DFT results

tetragonal HfCu₆Si₂ [P4/mmm] by r2SCANh -> magnetic moment 0.00 Bohr magnetons per atom
orthorhombic Ba₄Rh [Cmce] by r²SCAN (remark: the magnetic order is undecided) -> magnetic moment 0.08 Bohr magnetons per atom
monoclinic Ag₁₆Mg₈Ga₇SbF₅₆ [C2/m] by r²SCAN -> magnetic moment 0.00 Bohr magnetons per atom
trigonal La₁₂Ag₃CuGe₄S₂₈ [P3] by r2SCANh -> magnetic moment 0.00 Bohr magnetons per atom
trigonal ZrSnSe₄ [P-3m1] by r²SCAN -> magnetic moment 0.00 Bohr magnetons per atom
monoclinic Tc₂P₃ [C2/m] by r²SCAN -> magnetic moment 0.00 Bohr magnetons per atom
orthorhombic SrAg₂GeS₄ [I222] by HSE -> magnetic moment 0.00 Bohr magnetons per atom
FeIrO4 [Cmmm] by r2SCANh -> magnetic moment 0.00 Bohr magnetons per atom
tetragonal Sr₈HfTi₇O₂₄ [I4mm] by r²SCAN -> magnetic moment 0.00 Bohr magnetons per atom
triclinic AgGe₁₂Si₁₆As₃ [P1] by r²SCAN -> magnetic moment 0.00 Bohr magnetons per atom
orthorhombic LaPt₁₂B₆ [Cmc2₁] by r²SCAN -> magnetic moment 0.00 Bohr magnetons per atom
Sc2HfN3 [C2/m] by r2SCAN+rVV10 -> magnetic moment 0.00 Bohr magnetons per atom
tetragonal La₈Ge₅Bi [I-4] by GGA-PBEsol -> magnetic moment 0.00 Bohr magnetons per atom
monoclinic ordered TlI₀.₄Cl₀.₆ [C2/m] by r2SCAN+rVV10 -> magnetic moment 0.00 Bohr magnetons per atom
hexagonal GdPt₂Zn₃ [P6/mmm] by r²SCAN (remark: the magnetic order is undecided) -> magnetic moment 1.26 Bohr magnetons per atom
HfMoO4 [C2/m] by r2SCAN+U -> magnetic moment 0.00 Bohr magnetons per atom
tetragonal ZnSnBi₂ [I-42d] by r2SCAN+rVV10 -> magnetic moment 0.00 Bohr magnetons per atom
tetragonal La₂CoO₄ [P4₂/ncm] by r2SCAN+U -> magnetic moment 0.00 Bohr magnetons per atom
arsenopyrite-type RhP₂ by r²SCAN -> magnetic moment 0.00 Bohr magnetons per atom
monoclinic Th₅Pd₂ [C2/c] by LDA -> magnetic moment 0.00 Bohr magnetons per atom
monoclinic ScIrO₄ [P2₁/c] by r²SCAN -> magnetic moment 0.00 Bohr magnetons per atom
Ca16Zr15RuO48 [P-1] by r2SCAN0 (remark: the magnetic order is undecided) -> magnetic moment 0.03 Bohr magnetons per atom
trigonal Cd₄Ta₂O₉ [P-3c1] by r²SCAN -> magnetic moment 0.00 Bohr magnetons per atom
monoclinic VMn₃P₄ [Pm] by r²SCAN -> magnetic moment 0.00 Bohr magnetons per atom
tetragonal Pd₁₂Au₃Sb [P4/mmm] by r²SCAN (remark: the magnetic order is undecided) -> magnetic moment 0.07 Bohr magnetons per atom
ZnTi3N2 [P63/mmc] by r²SCAN -> magnetic moment 0.00 Bohr magnetons per atom
orthorhombic Rb₂SnO₂ [P2₁2₁2₁] by r²SCAN -> magnetic moment 0.00 Bohr magnetons per atom
HgAl2Te4 [I-4] by r2SCAN+rVV10 -> magnetic moment 0.00 Bohr magnetons per atom
Y6GaSe5 [C2/m] by r2SCAN+rVV10 -> magnetic moment 0.00 Bohr magnetons per atom
monoclinic CaLaCrTiO₆ [Pc] by r2SCAN+U -> magnetic moment 0.00 Bohr magnetons per atom
orthorhombic HgIn₄Se₃ [Pmn2₁] by HSEsol -> magnetic moment 0.00 Bohr magnetons per atom
rhombohedral ordered Bi₂Te₁.₅Se₁.₅ [R3m] by r2SCAN+rVV10 -> magnetic moment 0.00 Bohr magnetons per atom